DFT results

compound  case  theory  remark  initial-state Si 2p binding-energy shift from the perfect crystal (mean over 12 atoms 3.9 Å from the defect's centre) [eV]
zinc-blende SiGe  Os atom occupying a Si lattice site (Os$_{Si}$), 0 charge state in the ordered alloy  r2SCAN meta-GGA  such values missed their lab check; metastable, as the same atoms form a lower defect; one k-point can split like atoms by about 0.3 eV; the frozen core may make Si's shifts 10 to 20% too large  -0.05